Crystal & Space group & System & Method & Remark & Lowest energy barrier for long-range migration of interstitial Cu [eV] \\
\hline
BaBeGeO$_4$ & P6$_3$ & ion: Cu, by: interstitial, directions: 1 & r2SCAN (on a learned potential's structures, which DFT didn't relax again where its forces were small, with any size correction from that potential's own relaxations) & here with no correction for the supercell's size & 1.25 \\